r²SCAN+rVV10 shifted to the HSE06 gap run on C6H22N2O6P2 (P21/c) finished: absorption threshold for vertical transitions at α = 1 μm⁻¹ = 8.35 eV, calculated absorption onset relative to the band gap = 0.12 eV, absorption threshold for vertical transitions at α = 10 μm⁻¹ = 8.48 eV, absorption coefficient at 589 nm from direct transitions = 0.00 per μm, theoretical maximum power conversion efficiency of a 0.5 μm thick solar cell from direct absorption = 0.0 %
r²SCAN+rVV10 shifted to the HSE06 gap run on P₄O₆S (P2₁/c) finished: absorption threshold for vertical transitions at α = 1 μm⁻¹ = 4.82 eV, calculated absorption onset relative to the band gap = 0.22 eV, absorption threshold for vertical transitions at α = 10 μm⁻¹ = 5.02 eV, absorption coefficient at 589 nm from direct transitions = 0.00 per μm, theoretical maximum power conversion efficiency of a 0.5 μm thick solar cell from direct absorption = 0.0 %
r²SCAN+U shifted to the HSE06 gap run on CsK₂CeF₆ (R3) finished: absorption threshold for vertical transitions at α = 1 μm⁻¹ = 5.40 eV, calculated absorption onset relative to the band gap = 1.60 eV, absorption threshold for vertical transitions at α = 10 μm⁻¹ = 9.12 eV, absorption coefficient at 589 nm from direct transitions = 0.00 per μm, theoretical maximum power conversion efficiency of a 0.5 μm thick solar cell from direct absorption = 0.0 %
r²SCAN+rVV10 shifted to the HSE06 gap run on C₁₁H₁₆ClNO₂ (P1̄) finished: absorption threshold for vertical transitions at α = 1 μm⁻¹ = 4.42 eV, calculated absorption onset relative to the band gap = 0.00 eV, absorption threshold for vertical transitions at α = 10 μm⁻¹ = 4.46 eV, absorption coefficient at 589 nm from direct transitions = 0.00 per μm, theoretical maximum power conversion efficiency of a 0.5 μm thick solar cell from direct absorption = 0.0 %
r²SCAN+U shifted to the HSE06 gap run on Sr2Co(CO3)F5 (P21/c) finished: absorption threshold for vertical transitions at α = 1 μm⁻¹ = 4.66 eV, calculated absorption onset relative to the band gap = 0.04 eV, absorption threshold for vertical transitions at α = 10 μm⁻¹ = 4.73 eV, absorption coefficient at 589 nm from direct transitions = 0.00 per μm, theoretical maximum power conversion efficiency of a 0.5 μm thick solar cell from direct absorption = 0.0 %
r²SCAN shifted to the HSE06 gap run on benitoite-type KMgP₃O₉ finished: absorption threshold for vertical transitions at α = 1 μm⁻¹ = 8.49 eV, calculated absorption onset relative to the band gap = 1.48 eV, absorption threshold for vertical transitions at α = 10 μm⁻¹ = 9.22 eV, absorption coefficient at 589 nm from direct transitions = 0.00 per μm, theoretical maximum power conversion efficiency of a 0.5 μm thick solar cell from direct absorption = 0.0 %
r²SCAN shifted to the HSE06 gap run on RbK2Mg2F7 (I4/mmm) finished: absorption threshold for vertical transitions at α = 1 μm⁻¹ = 9.15 eV, calculated absorption onset relative to the band gap = 0.16 eV, absorption threshold for vertical transitions at α = 10 μm⁻¹ = 9.72 eV, absorption coefficient at 589 nm from direct transitions = 0.00 per μm, theoretical maximum power conversion efficiency of a 0.5 μm thick solar cell from direct absorption = 0.0 %
r²SCAN+rVV10 shifted to the HSE06 gap run on Rb₂CdSnCl₆ (R3̄) finished: absorption threshold for vertical transitions at α = 1 μm⁻¹ = 3.61 eV, calculated absorption onset relative to the band gap = 0.65 eV, absorption threshold for vertical transitions at α = 10 μm⁻¹ = 3.61 eV, absorption coefficient at 589 nm from direct transitions = 0.00 per μm, theoretical maximum power conversion efficiency of a 0.5 μm thick solar cell from direct absorption = 0.7 %
r²SCAN shifted to the HSE06 gap run on Ca₂LaCu₂GaO₇ (Ima2) finished: absorption threshold for vertical transitions at α = 1 μm⁻¹ = 3.02 eV, calculated absorption onset relative to the band gap = 0.30 eV, absorption threshold for vertical transitions at α = 10 μm⁻¹ = 3.35 eV, absorption coefficient at 589 nm from direct transitions = 0.00 per μm, theoretical maximum power conversion efficiency of a 0.5 μm thick solar cell from direct absorption = 3.8 %
r²SCAN+rVV10 shifted to the HSE06 gap run on CuC₁₀N₂H₆Br₆ (P1̄) finished: absorption threshold for vertical transitions at α = 1 μm⁻¹ = 3.12 eV, calculated absorption onset relative to the band gap = 0.34 eV, absorption threshold for vertical transitions at α = 10 μm⁻¹ = 3.87 eV, absorption coefficient at 589 nm from direct transitions = 0.00 per μm, theoretical maximum power conversion efficiency of a 0.5 μm thick solar cell from direct absorption = 2.8 %
r²SCAN shifted to the HSE06 gap run on Ti(AsO₄)F (C2/c) finished: absorption threshold for vertical transitions at α = 1 μm⁻¹ = 4.82 eV, calculated absorption onset relative to the band gap = 0.26 eV, absorption threshold for vertical transitions at α = 10 μm⁻¹ = 4.99 eV, absorption coefficient at 589 nm from direct transitions = 0.00 per μm, theoretical maximum power conversion efficiency of a 0.5 μm thick solar cell from direct absorption = 0.0 %
r²SCAN shifted to the HSE06 gap run on tetragonal lead titanate (P4mm) finished: absorption threshold for vertical transitions at α = 1 μm⁻¹ = 4.03 eV, calculated absorption onset relative to the band gap = 0.97 eV, absorption threshold for vertical transitions at α = 10 μm⁻¹ = 4.42 eV, absorption coefficient at 589 nm from direct transitions = 0.00 per μm, theoretical maximum power conversion efficiency of a 0.5 μm thick solar cell from direct absorption = 0.0 %